Calculated properties

Calculations on zirconium mononitride in Fm-3m (in biaxial tension in (110), equal strains in the plane, free along its normal) with RPBE (remark: not checked against measurements; in r2SCAN an instability sets in before the peak) yield an ideal biaxial strength (first peak of the true stress) of 45.7 GPa and an engineering biaxial strain at the peak stress of 24 %.
With HSE06 on r2SCAN geometries, we obtain for gallium antimonide in F-43m (in biaxial tension in (100), equal strains in the plane, free along its normal) (remark: not checked against measurements) an ideal biaxial strength (estimated at r2SCAN's peak strain) of 7.89 GPa.